Formula, System, Method, Remark, Result
copper diffusion along the coincidence-site-lattice interface between iridium (111) and nitrogen-terminated TiN(111), "surface cell ratio 16:13, misorientation 13.9°, ε1 = 0.8% and ε2 = 0.8% in TiN", PBEsol, the same calculation in r2SCAN missed its lab check; an idealized interface, "segregation energy, E_seg, with respect to the most stable bulk site in Ir (negative for attraction) -1.19 eV"
O diffusion along the coincidence interface of Ir(111) with Si-terminated 3C-SiC(111), "matched at 4:3 surface cells, rotated by 30°, SiC strained by 1.9% and 1.9%", PBEsol, the same calculation in r2SCAN missed its lab check; an idealized interface, "segregation energy, E_seg, with respect to the most stable bulk site in Ir (negative for attraction) -2.57 eV"
W at the Σ9 (114)[1-10] symmetric tilt grain boundary in fcc Ir, 0.8 solute atoms per nm², PBEsol, the same calculation in r2SCAN missed its lab check; a lower structure may exist, "most negative segregation energy among the sites, from the most stable site in bulk Ir (negative = attractive) -0.46 eV"